Calculated properties

H2 Mg1 O8 Se2 (P2_1/c)
functional: r2SCAN+rVV10
shear elastic modulus: 25 GPa
tensile modulus: 61 GPa

In1 N1 Sr1 (P4/nmm)
functional: r2SCAN
shear elastic modulus: 42 GPa
tensile modulus: 103 GPa

Ag1 In3 Sb2 Te2 (P-4m2)
functional: r2SCAN+rVV10
shear elastic modulus: 17 GPa
tensile modulus: 46 GPa

Sr2FeO3F (P4/nmm)
functional: r2SCAN+U
shear elastic modulus: 51 GPa
tensile modulus: 133 GPa

alpha-strontium metatantalate
functional: r2SCAN
shear elastic modulus: 82 GPa
tensile modulus: 205 GPa

Zr3SnN (Cmcm)
functional: r2SCAN
shear elastic modulus: 70 GPa
tensile modulus: 181 GPa

HoPt8 (I4/mmm)
functional: r2SCAN
shear elastic modulus: 78 GPa
tensile modulus: 211 GPa

Nb6C5 (Pmmm)
functional: r2SCAN
shear elastic modulus: 179 GPa
tensile modulus: 442 GPa

cesium tetrafluoroborate (CsBF4) (Pnma)
functional: r2SCAN
shear elastic modulus: 6 GPa
tensile modulus: 17 GPa

Ga1 Si1 Ta3 (Pmc2_1)
functional: r2SCAN
shear elastic modulus: 130 GPa
tensile modulus: 324 GPa

O6 Rh1 Sr1 Te1 (P312)
functional: r2SCAN
shear elastic modulus: 47 GPa
tensile modulus: 122 GPa

BaPb3Te4 (R-3m)
functional: r2SCAN+rVV10
shear elastic modulus: 24 GPa
tensile modulus: 59 GPa

Sc2 Sn1 Te4 (C2/m)
functional: r2SCAN
shear elastic modulus: 21 GPa
tensile modulus: 52 GPa

Cd8 P32 Si16 Tc1 Zn7 (C2)
functional: r2SCAN
shear elastic modulus: 49 GPa
tensile modulus: 123 GPa

Cu2 Te3 Zr1 (C2/m)
functional: PBEsol
shear elastic modulus: 25 GPa
tensile modulus: 64 GPa

Gd3FeO6 (Cmc21)
functional: r2SCAN+U
shear elastic modulus: 60 GPa
tensile modulus: 159 GPa